DFT results

an O vacancy in amorphous InGaZnO4 (cooled at 3 K/ps), 168-atom sample no. 3 by HISS + transition-state theory with r2SCAN prefactors (remark: a learned potential made the glass; not checked against measurements) -> Ea of defect diffusion in charge state +2, 100–400 °C 1.57 eV, log10 of the Arrhenius prefactor of the diffusivity in cm²/s for charge +2 between 100 and 400 °C -0.6